First-principles data

Ru(0001) (clean surface), F atom (bonded to 3 Ru of the surface) of reacted SF4 (split into F3S (on Ru) and F (on Ru)), coverage 0.99 per nm² | PBEsol ΔSCF on r2SCAN+rVV10 geometries (remark: not checked against measurements; other products may be lower) | F 1s binding energy plus the adsorbate-free surface's work function, minus the mean 1s binding energy of the inequivalent F atoms bonded to S in gaseous SF4: -5.47 eV
electron-attachment-induced fragmentation of gaseous Se(NH2) into NH2⁻ and a neutral selenium atom | CCSD(T)//ωB97X-D3(BJ) (remark: not checked against measurements) | thermodynamic threshold energy at 0 K: 1.93 eV
clean surface of amorphous HfO2, reaction Hf* + Hhfac(g) → Hf(hfac)* + H* (on O) at a top Hf atom (originally bonded to 5 O), 1.19 nm² cell | ωB97M-V//r2SCAN+rVV10 (remark: not checked against measurements; one patch of a glass that a learned potential made) | ΔE_rxn for the ligand-uptake step: -3.49 eV
Si(100)-(2×1):OH,H (one pair per dimer, OH confined to one side of the dimer row), reaction OH* + BuSH → SBu* + H2O (BuSH = butanethiol), 1.18 nm² cell, gas at 10 Pa | transition-state theory on ωB97M-V//r2SCAN+rVV10 (remark: not checked against measurements) | −kB d ln k_des/d(1/T) of the gaseous product at 250 °C: 0.42 eV | 250 °C desorption rate constant of the gaseous product, as log10(k/s⁻¹): 11.9
amorphous form of InGaZnO4, Ga atom (bonded to 4 O; 2.87 Å from the defect) at interstitial H (charge -1; as H on metal; nearest metals In at 1.7 Å, Ga at 1.9 Å, Ga at 2.9 Å, In at 3.4 Å and In at 3.5 Å) | LAK on r2SCAN geometries (remark: such values missed their lab check; a learned potential made the glass; usually not the lowest form at this charge) | C_Q(⁷¹Ga): 18.8 MHz
bare, unpassivated (100) TiN, C atom (bonded to 2 H and 2 C) of intact adsorbed EtCOOH, coverage 0.86 per nm² | r2SCAN ΔSCF on r2SCAN+rVV10 geometries (remark: not checked against measurements; at best metastable, as a reacted form is lower; the hole is probably overscreened in this small cell; a charge-transfer final state, so the main line may lie higher) | core-level C 1s binding-energy shift (relative to C bonded to 2 H and 2 C in gaseous EtCOOH, after adding the adsorbate-free surface's work function): -1.66 eV | final-state (screening) part of the C 1s shift (relative to C bonded to 2 H and 2 C in gaseous EtCOOH, after adding the adsorbate-free surface's work function): -1.89 eV
perovskite-structured CaTiO3, (110) film clamped to the lattice of SrRuO3, space group Pna21, pseudocubic axes a ≤ b | r2SCAN+rVV10 (remark: this method missed its lab check; the cell is polar, so this may be a frozen ferroelectric's response; r2SCAN+rVV10 missed a lab check of how strain shifts anatase's soft mode) | soft TO mode frequency for E ∥ a: 104 cm-1 | b-axis soft-mode frequency: 104 cm-1 | soft-mode frequency ωs in the c direction: 93 cm-1 | Δε_soft/ε_ion along a: 0.53 | relative contribution of the soft mode to the lattice dielectric constant along b: 0.53 | c-axis soft-mode contribution normalized to the c-axis ionic dielectric constant: 0.15
monoclinic ZrO2, hydrogen-hydrogen pair (H_i–H_i), charge +1, spin 1/2, about C1 symmetry, nucleus: Zr with 7 O at 2.04 to 2.32 Å, 4.0 Å from the atom with the most spin | DD-PBE0 on HSE06 geometries (remark: this charge is never the stable one) | net unpaired spin inside the atomic Voronoi polyhedron: 0.027 electrons
gas-phase reaction Zr(tBu)Cl3 → ZrCl3 + tBu | a collision-limit estimate on r2SCAN-D4//PBE0-D3(BJ) (remark: not checked against measurements) | log10 of an upper bound on the high-pressure rate constant in s⁻¹ at 200 °C: -6.3 | log10 of an upper bound on the high-pressure rate constant in s⁻¹ at 300 °C: -1.8 | log10 of an upper bound on the high-pressure rate constant in s⁻¹ at 400 °C: 1.4
bare Rh(111), surface Rh atom (bonded to 9 Rh, and to N of the adsorbate; 0.1 Å above the adsorbate-free surface's top heavy atom) beside intact adsorbed MeNH2, coverage 1.01 per nm² | r2SCAN+rVV10 | min. Rh-Rh bond distance: 2.69 Å | longest Rh–Rh bond length: 2.73 Å | Rh–N(ads) bond length: 2.13 Å
the aqueous cleavage of the Si-N bond of Si(OH)3-N(SiH3)2 (a cluster model of silicon nitride) by HF, 3 further explicit waters, etchant at 1 mol/L, associative path | ωB97M-V/C-PCM//B3LYP-D4 (remark: this method missed its lab check; ωB97M-V's Si-N barriers are far below those from measured etch rates) | effective activation Gibbs energy at 25 °C (maximum rise above the lowest preceding minimum, reactants included): 76.0 kJ/mol | per-bond log10 TST rate (rate in s⁻¹) for 1 M etchant at T = 25 °C: -0.5
amorphous TiO2 network, reaction Ti-O + HF → Ti-F + H-O of one molecule with one Ti-O bond, at one 1.79 Å bond picked for a low product, with the attacked Ti bonded to 5 O, and the leaving O to 2 Ti at an angle of 138° to the bond, in the product | r2SCAN+rVV10 (remark: a learned potential made the glass; other bonds change too; the attacked bond doesn't fully break) | Bader charge on Ti at the site of attack: 2.34 e | leaving O Bader charge: -1.26 e | partial charge (Bader) on the molecule's F: -0.63 e | partial charge (Bader) on the transferred H: 0.67 e
4H-SiC (P63mc), interstitial B, 4H polytype, charge +1, no free-carrier scattering, averaged over directions | r2SCAN + T-matrix and Boltzmann transport (remark: this method missed its lab check on dopants that give free carriers; the defect's scattering is probably a little low) | lattice thermal conductivity at room temperature for a defect concentration of 1 × 10¹⁷ cm⁻³: 428 W/m-K | phonon heat conductivity for 1 × 10¹⁸ defects per cubic centimetre at room temperature: 423 W/m-K | lattice heat conductivity for 1 × 10¹⁹ defects per cubic centimeter at room temperature: 387 W/m-K | lattice contribution to the thermal conductivity at room temperature with 1 × 10²⁰ defects per cm³: 270 W/m-K | phononic thermal conductivity at room temperature with 1 × 10²¹ defects per cubic centimetre: 144 W/m-K
CoCl2* on Co/Si-terminated CoSi2(110) | rev-vdW-DF2 (remark: this method missed its lab check on binding energies) | harmonic ΔG_ads at 200 °C, 10 Pa: -2.13 eV | harmonic ΔG_ads at 300 °C, 10 Pa: -1.86 eV | harmonic ΔG_ads at 400 °C, 10 Pa: -1.58 eV
β-Si3N4(0001) terminated with 6.0 NH2 and 6.0 NH groups per nm², reaction N-SiH(NMe2)2* + N2H4 → N-SiH(NMe2)(NHNH2)* + HNMe2 (co-reactant's ligand exchange; following N-H* + SiH(NMe2)3 → N-SiH(NMe2)2* + HNMe2; the grafted Si is bonded to one NH of the surface), 1.50 nm² cell | ωB97M-V//r2SCAN+rVV10 with a CCSD(T) cluster correction (remark: not checked against measurements) | E_ads before reaction (negative = bound): -0.50 eV | energy change on going from the separated reactants to the separated products: 0.19 eV | product-complex energy relative to the separated reactants (products adsorbed, not yet desorbed): -0.22 eV | desorption energy of the gas-phase product: 0.41 eV
surface step WBr5* + SiI3* → WBr4* + SiBrI3* on the silicon-terminated (112) face of tetragonal WSi2 | harmonic transition-state theory on r2SCAN+rVV10//rev-vdW-DF2 (remark: the same calculation in rev-vdW-DF2 missed its lab check on barriers; the surface itself rearranges; an adsorbate has partly split; only an estimate, as no saddle converged) | log10 of the reverse rate coefficient in s⁻¹ per surface site at 300 °C, for unit coverages of the reacting species: 2.4
HfCl4 on (111)-oriented diamond with a single hydrogen atom bonded to every surface carbon, coverage 1.14 per nm², intact | CCSD(T)-corrected RPA+rSE//r2SCAN+rVV10 (remark: not checked against measurements; the cluster correction is less sure than usual) | binding energy to the surface (negative if bound): -0.37 eV
zinc-blende GaAs (F-43m, #216), interstitial hydrogen (H_i), charge +1 | DFT-r2SCAN | distance between H and its nearest As neighbour: 1.54 Å | distance between H and its nearest Ga neighbour: 1.85 Å | H–Ga distance (2nd to 4th nearest Ga atoms): 3.16 Å | H–As distance (2nd to 4th nearest As atoms): 3.23 Å
Pca2₁ Hf0.5Zr0.5O2 with 6.25% Ce on the cation sites, clamped to the polar phase's (111) plane at +3% biaxial strain, in its own lowest orientation, one quasi-random Hf15Zr15Ce2O64 cell | DFT-PBEsol (remark: not checked against measurements) | smallest pseudocubic lattice constant: 5.131 Å | intermediate pseudocubic lattice parameter: 5.132 Å | longest pseudocubic lattice parameter: 5.328 Å
θ-CuAl2 (I4/mcm, #140), magnesium dopant on a copper site (Mg_Cu) | DFT-PBEsol (remark: not checked against measurements) | algebraically smallest eigenvalue of Pij, the elastic dipole tensor (positive if the crystal expands): 8.0 eV | middle principal value of the elastic dipole tensor Pij (positive = expands the crystal): 8.0 eV | largest principal value of the elastic dipole tensor (positive for lattice expansion): 9.3 eV
isolated neutral Al–Tc atom pair, lowest electronic state found, spin-unrestricted | scalar-relativistic LDA (remark: unlike r2SCAN's) | number of unpaired electrons (nα − nβ) at r = 0.2 Å: 0.00 | number of unpaired electrons (nα − nβ) at r = 0.25 Å: 0.00 | number of unpaired electrons (nα − nβ) at r = 0.3 Å: 0.00 | number of unpaired electrons (nα − nβ) at r = 0.35 Å: 0.00 | number of unpaired electrons (nα − nβ) at r = 1.2 Å: 0.00 | number of unpaired electrons (nα − nβ) at r = 1.5 Å: 2
electron-induced cleavage of a free Pt(C2H4)(CO)3 molecule into neutral Pt(CO)3, the C2H4⁺ fragment ion and 2 outgoing electrons | PBE0-D3(BJ)//ωB97X-D3(BJ) (remark: not checked against measurements) | thermodynamic threshold energy at 0 K: 10.62 eV
electron-induced cleavage of a free SiCl2(AsH3) molecule into neutral SiCl2, the AsH3⁺ fragment ion and 2 outgoing electrons | ωB97M-V//ωB97X-D3(BJ) (remark: not checked against measurements) | thermodynamic threshold energy at 0 K: 9.86 eV
thermal ALD of NiAl on Al/Ni-terminated NiAl(110) from Ni(EtCp)2, then AlH(CH3)2, doses: 10 Pa for 2 s then 100 Pa for 10 s, with 5 s purges | a mean-field microkinetic model on optB88-vdW//rev-vdW-DF2 (worse than guessing on published processes) (remark: this model missed its lab check; growth from the precursor alone may be false; the model has no sink for the precursor's carbon, so any that stays limits growth; saturation is unsure, as dense layers rebuild the surface; no growth of NiAl, with solid C favoured; that may be false, as this functional puts deposition too far uphill) | net growth per cycle (GPC) of Al at 100 °C: 0.00 atoms/nm² | net growth per cycle (GPC) of Ni at 100 °C: 0.00 atoms/nm²
gaseous Mo(cod)(CO)⁻, doublet, anion of: carbonyl(1,5-cyclooctadiene)molybdenum | ωB97X-D3(BJ) | Mo partial atomic charge (Hirshfeld): 0.33 e | Hirshfeld charge on the 1,5-cyclooctadiene ligand: -0.97 e | sum of Hirshfeld atomic charges over the CO ligand: -0.36 e | Hirshfeld spin density on Mo: 0.83 | Hirshfeld spin population on the 1,5-cyclooctadiene ligand: 0.09 | Hirshfeld Nα − Nβ for the carbonyl ligand: 0.08
Ti2Pd3 (Cmcm, #63), r2SCAN structure, axes c < b < a | LAK | (ρ₀λ)_a, constant mean free path: 23.1 ×10⁻¹⁶ Ω m² | resistivity–mean free path product for transport along b, constant-λ approximation: 15.9 ×10⁻¹⁶ Ω m² | ρλ along the c axis at constant λ: 14.8 ×10⁻¹⁶ Ω m² | resistivity × mean free path (constant MFP, based on direction-averaged conductivity): 17.3 ×10⁻¹⁶ Ω m²
Br⁻ formation from gas-phase NBr by electron attachment with loss of atomic N | PBE0-D3(BJ)//ωB97X-D3(BJ) (remark: not checked against measurements) | thermodynamic threshold energy at 0 K: -0.90 eV
gas-phase dissociative electron attachment e⁻ + SnCl2(NMe2) → SnCl(NMe2) + Cl⁻ | ωB97M-V//ωB97X-D3(BJ) (remark: not checked against measurements) | thermodynamic threshold energy at 0 K: -1.37 eV
gas-phase electron-impact dissociative ionization e + RuOF3 → RuF3⁺ + O + 2e | r2SCAN-D4//ωB97X-D3(BJ) (remark: not checked against measurements; a ground state's spin is unsure) | thermodynamic threshold energy at 0 K: 14.79 eV
free-electron capture by gas-phase Ge2H4 with loss of neutral GeH2 to form GeH2⁻, parent molecule: digermene | B2GP-PLYP-D3(BJ)//ωB97X-D3(BJ) (remark: not checked against measurements) | thermodynamic threshold energy at 0 K: 0.91 eV
gas-phase reaction [Ti(NH2)4]2 → 2 Ti(NH2)4 | a collision-limit estimate on PBE0-D3(BJ) (remark: not checked against measurements; at the collision or kT/h limit) | log10 of an upper bound on the high-pressure rate constant in s⁻¹ at 400 °C: 13.1
CH2CHCC adsorbed on Al/Rh-terminated RhAl(110) | rev-vdW-DF2 | shortest interfacial C–Al bond, adsorbate C to surface Al: 1.93 Å | shortest interfacial C–Rh bond, adsorbate C to surface Rh: 2.19 Å | maximum C-C bond length within the adsorbate: 1.44 Å | d_max(C-H) within the adsorbate: 1.10 Å